Computed values

Ir3PtGa4 (P4/mmm), (110) surface, 8.2 Å film by HSE06 hybrid DFT → density of states N(E) averaged over approximately EF ± 0.2 eV 0.289 states/eV per atom